Computed values

LiB (space group R-3m)
functional: r2SCAN
magnetic moment: 0.00 μB/atom

MgPd2Zn (space group I4/mmm)
functional: r2SCAN
formation energy: -0.67 eV/atom

LiY3Br4 (space group P2_1/m)
functional: r2SCAN+D4
formation energy: -1.50 eV/atom

Be11B2C5 (space group P3m1)
functional: r2SCAN+rVV10
volume: 6.7 Å³/atom

Y2Co9Ni6Cu2 (space group C2/m)
functional: r2SCAN
magnetic moment: 0.94 μB/atom

Y2RuPtGa2 (space group Pmn2_1)
functional: PBE
volume: 19.5 Å³/atom

LiRuF6 (space group R-3)
functional: r2SCAN
density: 3.74 g/cm³
energy above competing phases: -103 meV/atom
cohesive energy: 3.98 eV/atom

Cs2AgCrS4 (space group I-4)
functional: PBE
magnetic moment: 0.12 μB/atom

CrRuAs (space group P-62m)
functional: PBE
formation energy: -0.11 eV/atom

Al3RhO6 (space group R32)
functional: r2SCAN+rVV10
magnetic moment: 0.00 μB/atom

KCu2O3 (space group I4_1/amd)
functional: r2SCAN
largest atomic moment: 0.14 μB
magnetisation: 0.00 T
size of the spin polarisation at Fermi level: 0.0 %

Nb2NS2 (space group P6_3/mmc)
functional: r2SCAN+rVV10
density: 5.61 g/cm³
energy above competing phases: 129 meV/atom
cohesive energy: 6.10 eV/atom
states at Fermi level: 0.41 per eV per atom